Calculated properties

trigonal PdCd2 in #164
functional: revTPSS
calculated VBM–CBM gap: 0.00 eV

tetragonal ordered Ba0.5Ca1.5Ag in #99
functional: HISS
calculated VBM–CBM gap: 0.00 eV

monoclinic ordered Zr0.25Ti0.75Si in #8, under uniaxial strain of +2% in the [100] direction
functional: HSE06
calculated VBM–CBM gap: 0.00 eV

orthorhombic Li4CuNF2 in #71
functional: HSE06
calculated VBM–CBM gap: 1.81 eV